Computed values

We ran r2SCAN on InGa₃BP₅ [No. 160] ((112̄0) plane strained biaxially by -2.25%) and found that its strain energy is 12.55 meV/atom and its mean in-plane stress (negative in compression) is -4.611 GPa. When NaAg₂AlF₆ [No. 225] is calculated with HSE06+BSE, the exciton binding energy (lowest direct state) is 2.152 eV.